Ga8O18B4 [Cm], temperature: 300, grain: 1; DFT (r2SCAN); largest eigenvalue of κ_lat (r2SCAN, phonon BTE, T = 300 K): 7.18 W/(m·K); isotopically pure average lattice thermal conductivity at room temperature (r2SCAN, BTE): 5.33 W/(m·K); four-phonon contribution to the total scattering rate of heat-carrying phonons at room temperature (BTE, r2SCAN): 8.0 %; MFP below which phonons contribute 50% of κ_lat at room temperature (r²SCAN, BTE): 53.2 nm; BTE-calculated LTC along the a axis at room temperature using r2SCAN: 4.73 W/(m·K); b-axis lattice thermal conductivity at room temperature from the Boltzmann transport equation with r2SCAN: 7.18 W/(m·K)
InVO4 (indium vanadate) [Cmcm]; DFT (r2SCAN); largest eigenvalue of κ_lat (r2SCAN, phonon BTE, T = 300 K): 14.95 W/(m·K)